First-principles data

Compound & Space group & System & experimental value & Functional & Remark & Result \\
\hline
GePbSi₂C₃Sn & Pm, #6 & - & - & r²SCAN & - & volume 16.0 Å³/atom \\
CuPt-ordered In₀.₅Ga₀.₅As & R3m, #160 & - & - & PBEsol+D3 & doubtful: it includes the strain energy of another functional's geometry & energy of formation -0.25 eV/atom \\
MgSiO₃ (1 0 0) & C2/m, #12 & 18.8 Å thick film & - & revPBE & - & ionization energy 7.58 eV \\
SiS2 & - & (110) film, about 10 Å thick & - & HSE06@PBE & - & ionization energy 7.52 eV \\
MgCaSi (112̄0) & P6̄m2, #187 & 9.1 Å thick film & - & vdW-DF-C09 & - & work function 3.31 eV \\
rutile ZnF₂ (0 0 1) & P4₂/mnm, #136 & 7.8 Å thick film & - & LDA & - & ionization energy 7.48 eV \\
ordered ZnS₀.₆Se₀.₄ (1 0 0) & C2, #5 & 13.0 Å thick film & - & LDA & - & electron affinity 4.42 eV \\
PtSSe & - & sheet & - & PBE & doubtful & electron affinity 4.75 eV \\
Pd₂BaNSb & P4mm, #99 & - & - & PBE & - & density of states within about 0.4 eV of the Fermi level 0.579 states/eV per atom \\
ordered Ga₀.₅Al₀.₅P & P3m1, #156 & neutral H at an interstitial site (Hᵢ), relative to the pure elements, supercell of 36 atoms & - & PBE+D3(BJ) & doubtful: it includes the strain energy of another functional's geometry & defect formation energy 2.01 eV \\
MoSSe & - & neutral Se-on-S antisite in a sheet, 36-atom cell & - & HSE06 & doubtful & ionization energy 5.74 eV \\
ordered In₀.₂₅Ga₀.₇₅P (112̄0) & P3m1, #156 & 5.9 Å thick film & - & r²SCAN & doubtful: it includes the strain energy of another functional's geometry & surface energy 0.76 J/m2 \\
Ti2Nb2CN3 & I4/mmm & - & - & r²SCAN & doubtful: it includes the strain energy of another functional's geometry & energy of mixing from TiNbN2 and TiNbC2 in the P4/mmm structure -18.09 meV/atom \\
Ta₂LuYO₈ & C2, #5 & neutral Y interstitial (Yᵢ), 24-atom supercell & - & PBE & - & largest shift of a host atom 0.378 Å \\
Mg₆SiSn₂ & Immm, #71 & - & - & MACE-MPA-0+D3(BJ) (machine-learned potential) & - & bulk modulus 55 GPa \\
scotlandite (PbSO₃) & - & (0 1 0) slab, 8.0 Å thick film & - & HSE06@PBE & - & ionization energy 6.78 eV \\
TiSiS₄ & P4̄m2, #115 & - & - & LAK & - & calculated band gap 1.11 eV \\
PtHfS₄ & C2/m, #12 & - & - & PBE+D3(BJ) & - & volume 20.1 Å³/atom \\
SnSSe & Cm, #8 & sheet, layer count 1 & - & HSE06@PBE & - & calculated smallest direct gap 1.622 eV \\
L10 AgAu & P4/mmm & - & - & EAM (force field) & - & bulk modulus 137 GPa \\
B2 ZnTi & - & - & - & revTPSS & doubtful: it includes the strain energy of another functional's geometry & energy of formation -0.22 eV/atom \\
NiAs & - & (11-20) film, ~7 Å thick & - & revPBE & - & density of states within about 0.2 eV of the Fermi level 0.629 states/eV per atom \\
Ti3N2 & R-3c & (0001) surface, 4.8 Å film & - & WC & doubtful: it includes the strain energy of another functional's geometry & surface energy 3.13 J/m2 \\
BiSI & Pnma & (010) surface, 6.2 Å film & bulk BiSI (Pnma): optical gap 1.64 eV (optical absorption) & PBEsol & - & calculated band gap 1.19 eV \\
Ta₃WV₂C₆ & P6̄, #174 & - & - & PBEsol & - & density 11.50 g/cm³; mean distance to the nearest neighbour 2.078 Å; lattice constant a 5.107 Å; lattice constant c 5.760 Å; mean distance from V to its 6 nearest neighbours 2.058 Å; mean distance from W to its 6 nearest neighbours 2.146 Å \\
ordered Cd₀.₂₅Mg₀.₇₅O & Amm2, #38 & - & - & PBEsol & - & mean electron mass 0.31 m_e \\
Zn₂MgO₃ & Cmc2₁, #36 & substitutional Ni impurity at the Zn site (Ni(Zn)) (site 2 of 2), 1/8 substitution & - & PBE & - & net spin moment of the cell 2 μB; largest spin moment on one atom 1.498 μB \\
Sn₆Cu₂Au₃Co (101̄0) & P3̄m1, #164 & 10.8 Å thick film & - & PET-OMat-S (machine-learned potential) & - & surface energy 0.60 J/m2 \\
CuPt-ordered GaP₀.₅As₀.₅ & - & - & - & PBE & - & lattice constant a 3.977 Å; lattice constant c 19.49 Å \\
Ni₃Cu & - & (111) film, ~8 Å thick & - & PBEsol & - & net moment 0.38 μB/atom \\
Ru₂NbTi (1 1 0) & Fm3̄m, #225 & 6.6 Å thick film & - & PBE & doubtful & density of states within about 0.2 eV of the Fermi level 0.775 states/eV per atom \\
TiSiC₂ & P6₃mc, #186 & neutral C-on-Si antisite (C(Si)), 32-atom supercell & - & LDA & - & calculated widest gap near the Fermi level 0.682 eV; calculated gap between filled and empty levels 0.682 eV \\